Calculated properties

We ran r2SCAN+rVV10 on thallium copper manganese telluride (Tl₂Cu₂MnTe₄) (C2/m) and found that its thallium 6s density of states at the Fermi energy per eV per thallium atom is 0.078, its thallium 6p density of states at the Fermi energy per eV per thallium atom is 0.11, its copper 3d density of states at the Fermi energy per eV per copper atom is 0.25, its manganese 3d density of states at the Fermi energy per eV per manganese atom is 0.29, its tellurium 5s density of states at the Fermi energy per eV per tellurium atom is 0.013 and its tellurium 5p density of states at the Fermi energy per eV per tellurium atom is 0.63.